* L12 FePt3: GGA-PBEsol (remark: not the ground state; doubtful) orbital magnetic moment of the most magnetic element 0.078 μB
* MnCoPt2 intermetallic in P4/mmm: r²SCAN (remark: not the ground state; doubtful) orbital magnetic moment of the most magnetic element 0.020 μB
* chromium arsenide (Cr2As) in Fm-3m: r²SCAN (remark: not the ground state; doubtful) orbital magnetic moment of the most magnetic element -0.008 μB